DFT results

[r²SCAN] InGaZnO4 in the amorphous phase, In atom (bonded to 6 O; 2.83 Å from the defect) at interstitial H (charge -1; as a hydroxyl; nearest metals Zn at 2.5 Å, Zn at 2.6 Å, In at 2.6 Å, In at 2.8 Å and Ga at 2.9 Å) (remark: not checked against measurements; a learned potential made the glass; metals trap two of the electrons, and in HSE06 such forms are almost never as stable as charge +1; includes a lasting rearrangement of the glass; without the cell's charged background, about 0.2 eV higher per unit of positive charge; with the core hole its sign may differ): In 1s binding energy shift in the initial-state approximation, relative to the In mean in the pristine film = -0.35 eV, initial-state In 1s core-level binding energy shift relative to the same atom in the defect-free structure = -0.04 eV